With r²SCAN, we obtain for cubic IrInSn (space group F-43m) a density of 11.07 g/cm³, an energy above competing phases of -2 meV/atom, a cohesive energy of 4.55 eV/atom and a states at Fermi level of 0.50 per eV per atom.
With r²SCAN, we obtain for tetragonal MgIr4GaAl2 (space group P4/mmm) a density of 13.81 g/cm³, an energy above competing phases of 16 meV/atom and a states at Fermi level of 0.13 per eV per atom.
Calculations on cubic PdP4S3 (space group I-43m) with r2SCAN+rVV10 yield a density of 2.14 g/cm³, an energy above competing phases of 115 meV/atom and a cohesive energy of 3.69 eV/atom.
With r²SCAN, we obtain for LaYPd2Si6 (space group P4mm) a density of 5.68 g/cm³, an energy above competing phases of 60 meV/atom, a cohesive energy of 5.09 eV/atom and a states at Fermi level of 0.27 per eV per atom.
Calculations on Ca2CoMnO6 (space group R-3) with r2SCANh yield a density of 4.79 g/cm³.
Calculations on trigonal Cs2AgGeBr4Cl2 (space group P-3m1) with r2SCAN+rVV10 yield a density of 4.49 g/cm³, an energy above competing phases of 27 meV/atom, a cohesive energy of 3.03 eV/atom and a states at Fermi level of 0.13 per eV per atom.
Calculations on Si2O(PO4)2 (space group C2/m) with r²SCAN yield a density of 2.37 g/cm³, an energy above competing phases of 77 meV/atom and a cohesive energy of 5.76 eV/atom.
Calculations on hexagonal InAlO3 (space group P6_3/mmc) with r2SCAN+rVV10 yield a density of 5.84 g/cm³, an energy above competing phases of 31 meV/atom and a cohesive energy of 5.60 eV/atom.